DFT results

[PET-OMat-S (machine-learned potential)] Al3Te2Se2 (C2/m), in the unit cell of Sc3Te2Se2: K0 = 30 GPa
[r²SCAN] BeHg2SSe2 (Cmc21): K0 = 62 GPa